First-principles data

- tetragonal PtCuAl₄(100) surface (I422), 6.1-Å-thick slab: DFT-PBEsol (remark: doubtful) DOS near EF (about ±0.2 eV) 0.519 states/eV per atom
- monoclinic ordered ScTa₀.₅Nb₀.₅O₄ (P2): SevenNet-l3i5 (machine-learned potential) average volume per atom 12.0 Å³ per atom